compound & symmetry & case & method & result \\
\hline
Ge4As7N & R3, No. 146 & - & vdW-DF-cx & density of electronic states g(E) within roughly 0.4 eV on either side of the Fermi level 0.394 states/eV per atom \\
nickel zinc carbide Ni3ZnC & Pm-3m, No. 221 & - & WC & density of electronic states g(E) within roughly 0.4 eV on either side of the Fermi level 0.708 states/eV per atom \\
Pt5Se6Te4 & P3m1, No. 156 & uniaxial [11-20] strain of +0.75% & r2SCAN+D3(BJ) & density of electronic states g(E) within roughly 0.4 eV on either side of the Fermi level 0.308 states/eV per atom; E_strain 0.478 meV atom⁻¹; σ (uniaxial, tension positive) 0.924 GPa \\
intermetallic AgPdSn & Amm2, No. 38 & - & r2SCAN+D3(BJ) & density of electronic states g(E) within roughly 0.4 eV on either side of the Fermi level 0.299 states/eV per atom \\
Ca2CoPt3 & C2/m & - & r2SCAN & density of electronic states g(E) within roughly 0.4 eV on either side of the Fermi level 0.529 states/eV per atom; isotropic shear modulus μ (Hill approximation) 56.66 GPa; isotropic Young's modulus in the Voigt–Reuss–Hill (VRH) scheme 148.0 GPa; highest spin moment of any atom 1.954 Bohr magnetons; Poisson's ratio (Voigt–Reuss–Hill average) 0.306; v_L (polycrystal) 4.265 km/s \\
PbSi2CGe2 & Cm, No. 8 & - & r2SCAN & density of electronic states g(E) within roughly 0.4 eV on either side of the Fermi level 0.055 states/eV per atom \\
intermetallic Zr4Ta4ZnAu3 & I4mm, No. 107 & - & PBEsol & density of electronic states g(E) within roughly 0.4 eV on either side of the Fermi level 0.823 states/eV per atom; isotropic shear modulus μ (Hill approximation) 57.04 GPa; isotropic Young's modulus in the Voigt–Reuss–Hill (VRH) scheme 152.6 GPa; elastic tensor component C11 244.8 GPa; elastic tensor component C12 90.34 GPa; elastic tensor component C13 130.2 GPa \\
intermetallic Sr8RuIr3 & Pm-3m, No. 221 & uniaxial [111] strain of -1% & HSE06 & density of electronic states g(E) within roughly 0.4 eV on either side of the Fermi level 0.602 states/eV per atom; E_strain 0.133 meV atom⁻¹; σ (uniaxial, tension positive) -0.161 GPa \\